First-principles data

CoNi7 (space group Fm-3m, No. 225), neutral vacant Ni site (next to 2 Co and 10 Ni), Ni-rich limit, 32-atom supercell / GAM (remark: doubtful: it includes the strain energy of another functional's geometry) / ΔEf: 2.06 eV
Sn5Si2Ge7 (space group R3m), neutral Sn vacancy (site 5 of 5), 42-atom cell, from the pure elements / rev-vdW-DF2 (remark: doubtful: it includes the strain energy of another functional's geometry) / ΔEf: -0.49 eV
Ba3SnN (space group P6_3/mmc, No. 194), neutral vacant Sn site, 30-atom host supercell, chemical potentials taken from the elemental phases / r²SCAN / ΔEf: 0.87 eV
FeCoNiAl (space group F-43m, No. 216), neutral Ni antisite on the Fe site, 32-atom host supercell, chemical potentials taken from the elemental phases / HSE06 (remark: doubtful: it includes the strain energy of another functional's geometry) / ΔEf: 0.64 eV
Hf2TiSi2 (space group P4/mbm), neutral Ti vacancy, 30-atom cell, from the pure elements / r²SCAN / ΔEf: 3.21 eV
Sn2Ge2Si3 (space group Cm), neutral Sn vacancy (next to 3 Si and 1 Sn), 42-atom cell, from the pure elements / r2SCAN+rVV10 (remark: doubtful: it includes the strain energy of another functional's geometry) / ΔEf: 1.20 eV
Sr2Ga2Ge (space group C2/m, No. 12), neutral Sr interstitial, 30-atom host supercell, chemical potentials taken from the elemental phases / r2SCAN+D3(BJ)-ATM+SOC (remark: doubtful: it includes the strain energy of another functional's geometry) / ΔEf: 1.79 eV
In2Ga2N3As (space group R3m), neutral N vacancy (next to 1 Ga and 3 In), 32-atom cell, from the pure elements / r²SCAN / ΔEf: 2.11 eV
BaCaMg (space group I4mm), neutral Mg vacancy, 27-atom cell, from the pure elements / HSE06 (remark: doubtful: it includes the strain energy of another functional's geometry) / ΔEf: 0.55 eV
InGa6As3Sb4 (space group Imm2, No. 44), neutral vacant Sb site (site 1 of 4), 28-atom host supercell, chemical potentials taken from the elemental phases / HSE06 (remark: doubtful: it includes the strain energy of another functional's geometry) / ΔEf: 2.42 eV
TaW2MoAs6 (space group Cm, No. 8), neutral Ta antisite on the W site (6-fold site), 30-atom host supercell, chemical potentials taken from the elemental phases / r2SCAN+rVV10 (remark: doubtful: it includes the strain energy of another functional's geometry) / ΔEf: -0.68 eV
Sb2SnSe5 (space group P1, No. 1), neutral vacant Se site (site 2 of 5), 32-atom host supercell, chemical potentials taken from the elemental phases / r²SCAN (remark: doubtful: it includes the strain energy of another functional's geometry) / ΔEf: 0.93 eV
johachidolite (CaAlB3O7), neutral vacant Al site, 48-atom host supercell, chemical potentials taken from the elemental phases / LDA (remark: doubtful: it includes the strain energy of another functional's geometry) / ΔEf: 12.60 eV
Pt2S2SeTe (space group P2/m, No. 10), neutral Pt antisite on the Te site, 24-atom host supercell, chemical potentials taken from the elemental phases / r2SCAN+rVV10 / ΔEf: 0.82 eV
Co2Ni3Cu2 (space group I4mm, No. 107), neutral Ni antisite on the Cu site (next to 8 Cu and 4 Ni), 35-atom host supercell, chemical potentials taken from the elemental phases / BEEF-vdW (remark: doubtful: it includes the strain energy of another functional's geometry) / ΔEf: -0.02 eV
SnGe3SeTe3 (space group Cm, No. 8), neutral vacant Te site (next to 4 Ge and 2 Sn), 48-atom host supercell, chemical potentials taken from the elemental phases / PET-MAD-S 1.6 (machine-learned potential) / ΔEf: 1.78 eV
Ag4Zn3 (space group I4/mmm, No. 139), neutral vacant Ag site (site 1 of 2), Zn-rich limit, 35-atom supercell / r2SCAN+D3(BJ)-ATM / ΔEf: 0.56 eV
Hf3SiC (space group Cmcm, No. 63), neutral vacant Si site, 30-atom host supercell, chemical potentials taken from the elemental phases / PBEsol / ΔEf: 3.48 eV
BaMg2P2 (space group I4/mmm), neutral Mg vacancy, 45-atom cell, from the pure elements / r2SCAN+SOC / ΔEf: 3.43 eV
TiMo3S6Se2 (space group Pmm2), neutral Mo vacancy (next to 6 S), 24-atom cell, from the pure elements / vdW-DF-cx (remark: doubtful: it includes the strain energy of another functional's geometry) / ΔEf: 4.51 eV
YScSb2 (space group P-3m1, No. 164), neutral vacant Y site, 36-atom host supercell, chemical potentials taken from the elemental phases / mBEEF (remark: doubtful: it includes the strain energy of another functional's geometry) / ΔEf: 4.56 eV
Hf2MoN3 (space group P-6m2), neutral N vacancy (site 2 of 3), 48-atom cell, from the pure elements / PET-OMat-S (machine-learned potential) / ΔEf: 0.92 eV
Ag3CuIn8 (space group P422, No. 89), neutral Ag interstitial, 24-atom host supercell, chemical potentials taken from the elemental phases / MACE-MPA-0 (machine-learned potential) / ΔEf: 0.71 eV
KCr4O8 (space group I4/m, No. 87), neutral interstitial N, 26-atom host supercell, chemical potentials taken from the elemental phases / r²SCAN / ΔEf: 4.02 eV
In4N3P (space group P3m1, No. 156), neutral vacant N site (site 3 of 3), 32-atom host supercell, chemical potentials taken from the elemental phases / PET-MAD-S 1.6 (machine-learned potential) / ΔEf: 1.25 eV
In4SbSe3 (space group I4/mmm, No. 139), neutral vacant In site (next to 2 Sb and 4 Se), 32-atom host supercell, chemical potentials taken from the elemental phases / PBEsol / ΔEf: 0.68 eV
In5Al3P3As5 (space group Pm), neutral As-on-P antisite (next to 4 In), 32-atom cell, from the pure elements / PBEsol / ΔEf: 0.14 eV
ZrNi4Ag (space group F-43m, No. 216), neutral Ag antisite on the Ni site, 24-atom host supercell, chemical potentials taken from the elemental phases / rVV10 / ΔEf: 1.25 eV
CaPdIn4 (space group P2_1/m, No. 11), neutral vacant Pd site, 24-atom host supercell, chemical potentials taken from the elemental phases / PET-MAD-S 1.6 (machine-learned potential) / ΔEf: 1.60 eV
La2Pd4As3P (space group P-4m2, No. 115), neutral vacant Pd site (site 2 of 3), 40-atom host supercell, chemical potentials taken from the elemental phases / r²SCAN / ΔEf: 1.07 eV
CaLa9Y2 (space group P4/mmm, No. 123), neutral vacant La site (site 4 of 4), 24-atom host supercell, chemical potentials taken from the elemental phases / PET-OMAD-S (machine-learned potential) / ΔEf: -0.21 eV
β-CsBiS2 (space group P2_1/c, No. 14), neutral vacant Cs site, 32-atom host supercell, chemical potentials taken from the elemental phases / AM05 (remark: doubtful: it includes the strain energy of another functional's geometry) / ΔEf: 3.23 eV